Simulation summary

BiBaNa (space group P4/nmm, #129); PBEsol; incompressibility: 25 GPa
Nb<sub>2</sub>TiSi<sub>2</sub> (space group P4/mbm, #127); PET-MAD-S 1.6 (machine-learned potential); incompressibility: 159 GPa
Nb<sub>2</sub>ScK<sub>3</sub>O<sub>8</sub> (space group P-3m1, #164); PBEsol; incompressibility: 47 GPa
HfCu6Ga (space group P4/mmm); PET-OMat-S (machine-learned potential); incompressibility: 125 GPa
Cu<sub>2</sub>Ca (space group Imma, #74); PBEsol; incompressibility: 67 GPa
Zr3Ga (space group Pm-3n); r²SCAN; incompressibility: 105 GPa
ordered In<sub>0.25</sub>Ga<sub>0.25</sub>Al<sub>0.5</sub>As<sub>0.25</sub>P<sub>0.25</sub>Sb<sub>0.5</sub> (space group P1, #1); PBEsol; incompressibility: 60 GPa
YAgSeS (space group P3m1), 1 + 1 superlattice; PET-OMAD-S (machine-learned potential); incompressibility: 62 GPa
AuPtTi (space group I4mm, #107); MACE-MPA-0 (machine-learned potential); incompressibility: 177 GPa
ordered Ta<sub>0.5</sub>Nb<sub>0.5</sub>SiP (space group P4mm, #99); PET-OMAD-S (machine-learned potential); incompressibility: 170 GPa
ZrTi<sub>4</sub>N<sub>4</sub> (space group I4/m, #87); r²SCAN; incompressibility: 242 GPa
Sn<sub>5</sub>GeSe<sub>6</sub> (space group C2/m, #12); PBEsol; incompressibility: 57 GPa